{"compound": "AlF3/Mo(321) adsorption system", "method": "optB88-vdW//rev-vdW-DF2", "remark": "the same calculation in rev-vdW-DF2 missed its lab check on binding energies", "ΔG_ads (harmonic approximation, 200 °C, 10 Pa) [eV]": -1.42, "ΔG_ads (harmonic approximation, 300 °C, 10 Pa) [eV]": -1.17, "ΔG_ads (harmonic approximation, 400 °C, 10 Pa) [eV]": -0.93}
{"compound": "AlCl/Rh(211) adsorption system", "method": "optB88-vdW//rev-vdW-DF2", "remark": "the same calculation in rev-vdW-DF2 missed its lab check on binding energies", "ΔG_ads (harmonic approximation, 200 °C, 10 Pa) [eV]": -2.78, "ΔG_ads (harmonic approximation, 300 °C, 10 Pa) [eV]": -2.54, "ΔG_ads (harmonic approximation, 400 °C, 10 Pa) [eV]": -2.31}